Computed values

LDA gives La₂LuScO₆ (P2₁/c) (remark: doubtful: it includes the strain energy of another functional's geometry) a mixing energy relative to LaLuO₃ and LaScO₃ in the Pnma structure of 6.133 meV/atom.